{"formula": "α-cristobalite SiO2(101) with 4.9 single silanols per nm²", "case": "C atom (in C2H6O2Sb; bonded to 2 H, O and C) of the adsorbed product of the step O-Sb(OEt)2* + H2O → O-Sb(OH)(OEt)* + EtOH (earlier: Sb(OEt)3 binds at O-H and loses OEt as EtOH), coverage 0.61 per nm²", "xc": "HSE06 ΔSCF on r²SCAN+rVV10 geometries", "remark": "not checked against measurements; the product may have lower forms; less sure, as electrons probably drifted into a level that the hole pulls down", "core-level C 1s binding-energy shift (relative to C bonded to 2 H, O and C in gaseous Sb(OEt)3) [eV]": 0.53}
{"formula": "bare Cu(111)", "case": "C atom (bonded to O and 2 Co; one of 2 alike) of intact adsorbed Co2(CO)8, coverage 1.14 per nm²", "xc": "r²SCAN ΔSCF on r²SCAN+rVV10 geometries", "remark": "not checked against measurements; at best metastable, as a reacted form is lower", "work-function-corrected C 1s binding-energy shift (φ of the adsorbate-free surface added) relative to C coordinated by O and 2 Co in the free Co2(CO)8 molecule [eV]": -2.53, "initial-state part of the C 1s shift (relative to C bonded to O and 2 Co in gaseous Co2(CO)8, after adding the adsorbate-free surface's work function) [eV]": -0.04, "final-state (screening) part of the C 1s shift (relative to C bonded to O and 2 Co in gaseous Co2(CO)8, after adding the adsorbate-free surface's work function) [eV]": -2.49}